Computed values

* OH-terminated α-cristobalite SiO2(101) with 4.9 OH nm⁻² as single silanols, reaction Mg-O-H* + SiH3(NiPr2) → Mg-O-SiH3* + HNiPr2 (next cycle's ligand exchange; following O-H* + MgCp2 → O-Mg(C5H5)* + CpH and then O-Mg(C5H5)* + H2O → O-Mg(OH)* + CpH; the grafted Mg is bonded to two O and one OH of the surface), 1.63 nm² cell: r2SCAN+rVV10 (remark: includes a rearrangement of the surface; the reference surface relaxed to a lower form; the starting fragment isn't quite the equation's; the surface rearranged as it relaxed) zero-point correction to the adsorption energy before reaction -0.01 eV